Formula; Case; Theory; Remark; ¹¹⁵In C_Q [MHz]; Electric field gradient asymmetry parameter
non-crystalline InGaZnO4; "In atom (neighbours O at 2.01, 2.11, 2.16 and 2.30 Å; H at 1.75 Å; nearest metal Ga at 3.01 Å; 1.75 Å from the defect) at an O vacancy holding one H (charge -1; as H on metal; the missing O was bonded to 3 In and 1 Zn; nearest metals Zn at 1.6 Å, In at 2.0 Å, In at 2.3 Å, In at 2.5 Å and Ga at 3.6 Å)"; LAK on r²SCAN geometries; "such values missed their lab check, which had only other elements; a learned potential made the glass; metals trap two of the electrons, and in HSE06 such forms are almost never as stable as charge +1"; -278; 0.41